With Boltzmann equation in PET-MAD, on a structure that the potential relaxed and DFT didn't, we obtain for RbSrSb [F-43m] (temperature: 300) a share of the lattice thermal conductivity that is tunnelling between modes at 300 K by the Boltzmann equation in a learned potential of 5 %, a share of the heat-carrying phonons' scattering that is by four-phonon collisions at 300 K by the Boltzmann equation in a learned potential of 16 % and a free path beyond which half of the heat is carried at 300 K by the Boltzmann equation in a learned potential of 22.0 nm.
Calculations on Hg2GeS4 [I-4] (temperature: 300) with Boltzmann equation in PET-MAD, on a structure that the potential relaxed and DFT didn't yield a share of the lattice thermal conductivity that is tunnelling between modes at 300 K by the Boltzmann equation in a learned potential of 10 %, a share of the heat-carrying phonons' scattering that is by four-phonon collisions at 300 K by the Boltzmann equation in a learned potential of 19 % and a free path beyond which half of the heat is carried at 300 K by the Boltzmann equation in a learned potential of 33.6 nm.
Calculations on CdSc2S4 [Fd-3m] (temperature: 300, grain: 50) with Boltzmann equation in PET-MAD, on a structure that the potential relaxed and DFT didn't yield a share of the lattice thermal conductivity that is tunnelling between modes at 300 K by the Boltzmann equation in a learned potential of 4 %, a share of the heat-carrying phonons' scattering that is by four-phonon collisions at 300 K by the Boltzmann equation in a learned potential of 5 %, a free path beyond which half of the heat is carried at 300 K by the Boltzmann equation in a learned potential of 91.0 nm and a mean lattice thermal conductivity in grains of 50 nm at 300 K by the Boltzmann equation in a learned potential of 3.08 W/(m K).
With Boltzmann equation in PET-MAD, on a structure that the potential relaxed and DFT didn't, we obtain for NaBF4 [I4_1/a] (temperature: 300) a share of the lattice thermal conductivity that is tunnelling between modes at 300 K by the Boltzmann equation in a learned potential of 40 %, a share of the heat-carrying phonons' scattering that is by four-phonon collisions at 300 K by the Boltzmann equation in a learned potential of 24 % and a free path beyond which half of the heat is carried at 300 K by the Boltzmann equation in a learned potential of 1.5 nm.